Calculated properties

| compound | space group | case | expt. | method | result |
|---|---|---|---|---|---|
| hexagonal Hf3Zr3CoAs2 | P-62m | - | - | r2SCAN | volume-specific absorption cross-section σ_abs/V of a small sphere in H₂O (400–700 nm) 14 μm²/μm³; volume-specific absorption cross-section σ_abs/V of a small sphere in H₂O (700–1350 nm) 4.2 μm²/μm³ |
| monoclinic CsKCuBr4 | P21/m | - | - | r²SCAN+U+rVV10 | number of 5p electrons per cesium atom in filled states 6.0; occupied Cs 5p band centre relative to the VBM -6.96 eV; number of 3p electrons per potassium atom in filled states 6.0; occupied K 3p band centre relative to the VBM -12.29 eV; number of 3d electrons per copper atom in filled states 9.4; occupied Cu 3d band centre relative to the VBM -3.48 eV |
| monoclinic CsRbSnTeSe2 | C2/m | 119Sn Mössbauer spectrum | - | r²SCAN+rVV10 | Sn isomer shift relative to CaSnO3 or SnO2 1.57 mm/s; nuclear quadrupole splitting of Sn 1.11 mm/s; EFG tensor eigenvalue Vzz for Sn -12.2 ×10²¹ V/m²; electric field gradient asymmetry η at the tin nucleus 0.79 |
| monoclinic CdAl2GeO6 | C2/c | - | - | r2SCAN | electron mass 5° off the ab-plane normal 0.36 mₑ; electron effective mass along b 0.40 mₑ; effective mass mn* for electrons 5° away from the a axis 0.43 mₑ |
| triclinic C10H8AgCuN5O8 | P-1 | - | - | HSE06 | largest magnitude of the magnetisation integrated over one Cu-centred atomic sphere 0.76 Bohr magnetons |
| orthorhombic TiCuGaAl | Pmmm | - | - | r2SCAN | mean Ti Bader volume 10.8 Å^3; mean Cu Bader volume 16.0 Å^3; mean Ga Bader volume 18.1 Å^3; mean Al Bader volume 12.2 Å^3 |
| TlGaCl4 | Pnma | - | - | HSE06 | calculated smallest direct gap 5.43 eV; bandgap calculated with spin–orbit coupling (SOC) 5.18 eV; calculated spin-orbit-corrected direct band-gap energy 5.18 eV |
| cubic RuRhZnSb | F-43m | - | - | r2SCAN | reflectance at 450 nm 41 %; reflectance at 550 nm 57 %; reflectance at 633 nm 55 %; reflectance at 650 nm 54 % |
| tetragonal CaCuAgGa2 | I-4m2 | - | - | r2SCAN | real part of the dielectric constant at a wavelength of 633 nm -13; imaginary permittivity ε″ at 633 nm 11 |
| orthorhombic C5H8LiNO4 | P212121 | - | - | r²SCAN+rVV10 shifted to the HSE06 gap | threshold energy for direct absorption of 1 per micrometer 6.39 eV; calculated absorption onset energy minus bandgap 0.07 eV; threshold energy for direct absorption of 10 per micrometer 6.49 eV; α_dir(589 nm) 0.00 per μm; theoretical maximum power conversion efficiency of a 0.5 μm thick solar cell from direct absorption 0.0 % |
| monoclinic ThTe3 | P21/m | - | - | r²SCAN+rVV10 shifted to the HSE06 gap | calculated absorption onset energy minus bandgap 0.20 eV; threshold energy for direct absorption of 10 per micrometer 2.05 eV; theoretical maximum power conversion efficiency of a 0.5 μm thick solar cell from direct absorption 26.0 % |
| rhombohedral Sr2SbI | R-3m | - | - | r²SCAN+rVV10 | electron density-of-states effective mass 0.98 mₑ; effective conduction band density of states (300 K) 2.4e+19 per cm³; E_CB2 − E_CB1 1.32 eV; hole mass 1.6 mₑ; valence-band density-of-states effective mass 2.3 mₑ; effective density of states at the valence band edge at 300 K 8.8e+19 per cm³ |
| monoclinic La4Ni2N | C2/m | - | - | r2SCAN | formation energy from the elements -0.56 eV/atom |
| PtAuCl4 | P-1 | - | - | r²SCAN+rVV10 | V/N 23.7 Å3/atom |
| orthorhombic V12Al3As | Pmmm | - | - | r2SCAN | electronic DOS at the Fermi energy 1.20 per eV per atom |
| C8H10BLiO10 | P-1 | - | - | r²SCAN+rVV10 shifted to the HSE06 gap | threshold energy for direct absorption of 1 per micrometer 4.73 eV; calculated absorption onset energy minus bandgap 0.16 eV; threshold energy for direct absorption of 10 per micrometer 6.26 eV; α_dir(589 nm) 0.00 per μm; theoretical maximum power conversion efficiency of a 0.5 μm thick solar cell from direct absorption 0.0 % |
| monoclinic Rb3Na2NpO6 | C2/m | - | - | HSE06 | calculated smallest direct gap 3.32 eV; bandgap calculated with spin–orbit coupling (SOC) 2.88 eV; calculated spin-orbit-corrected direct band-gap energy 2.91 eV |
| Zr2Rh | I4/mmm | - | - | r2SCAN | unscreened plasma energy of the conduction electrons 4.11 eV; minimum principal-axis bare plasma energy ħω_p,min 3.60 eV; ħω of the lowest plasmon 11.84 eV; solar energy absorption of an opaque layer 39 %; visible transmittance T_vis at a film thickness of 10 nm 17 %; hyperbolic window width 0.00 eV |
| monoclinic Ag2Ge3Br8 | C2/m | - | - | r²SCAN+rVV10 | Bader partial charge averaged over Ag sites 0.52 e; Bader partial charge averaged over Ge sites 0.99 e; Bader partial charge averaged over Br sites -0.50 e |
| cubic AgBC4N4 | P-43m | - | - | r2SCAN | incompressibility 36 GPa |
| Cs2RbMn2F7 | I4/mmm | - | - | r²SCAN+U | V/N 17.9 Å3/atom |
| double perovskite Mn2FeSbO6 | - | - | Mn2FeSbO6 (ilmenite type, R-3): density = 5.63 g/cm³ | r²SCAN+U | shear modulus 85.8 GPa; modulus of elasticity in tension 223 GPa; lateral contraction ratio ν 0.30; D_calc 5.88 g cm⁻³; bulk modulus 185 GPa; A^U 0.04 |
| monoclinic Na7Y2(P3O10)(P2O7)2 | P2/c | - | - | r²SCAN shifted to the HSE06 gap | long-wavelength refractive index 1.56; high-frequency relative permittivity 2.42; refractive index n (λ = 589 nm) 1.57; birefringence in the long-wavelength limit 0.015; birefringence at a wavelength of 589 nm 0.016; reciprocal dispersive power 74 |
| monoclinic Ti2PtGe2 | C2/m | - | - | r2SCAN | calculated band-gap energy 0.00 eV |
| hexagonal Laves phase TaV2 | - | - | - | r2SCAN | unscreened plasma energy of the conduction electrons 2.57 eV; minimum principal-axis bare plasma energy ħω_p,min 2.40 eV; ħω of the lowest plasmon 9.80 eV; solar energy absorption of an opaque layer 38 %; visible transmittance T_vis at a film thickness of 10 nm 10 %; hyperbolic window width 0.00 eV |
| rhombohedral Ba7Ga10 | R-3m | - | - | r2SCAN | electronic DOS at the Fermi energy 0.35 per eV per atom |
| hexagonal CaZn2Al3 | P6/mmm | - | - | r2SCAN | electronic DOS at the Fermi energy 0.43 per eV per atom |
| orthorhombic Sc8IrIn2 | Immm | - | - | r2SCAN | plasma energy ħω_p 2.12 eV; RMS Fermi velocity 2.48 ×10⁵ m/s; product of resistivity and mean free path 29.6 ×10⁻¹⁶ Ω m²; minimum plasma energy ħω_p 1.63 eV; largest intraband plasma frequency 2.62 eV; resistivity × MFP along the best axis 19.8 ×10⁻¹⁶ Ω m² |
| tetragonal Y4ScS5 | I4/mmm | - | - | r2SCAN | plasma energy ħω_p 6.20 eV; RMS Fermi velocity 7.99 ×10⁵ m/s; product of resistivity and mean free path 10.8 ×10⁻¹⁶ Ω m²; minimum plasma energy ħω_p 5.99 eV; largest intraband plasma frequency 6.30 eV; resistivity × MFP along the best axis 10.3 ×10⁻¹⁶ Ω m² |
| monoclinic PbYbBr4 | P2/m | - | - | HSE06 | calculated smallest direct gap 2.27 eV; bandgap calculated with spin–orbit coupling (SOC) 1.15 eV; calculated spin-orbit-corrected direct band-gap energy 1.15 eV |
| monoclinic Zr2Ta4Sn3C3 | C2/c | - | - | r2SCAN | first-neighbor distance r(Ta–C) 2.18 Å; first-neighbor distance r(Zr–C) 2.31 Å; first-neighbor distance r(Ta–Sn) 2.99 Å |
| rhombohedral MgMnPt4Al2 | R-3m | - | - | r2SCAN | reflectance at 450 nm 43 %; reflectance at 550 nm 50 %; reflectance at 633 nm 64 %; reflectance at 650 nm 66 % |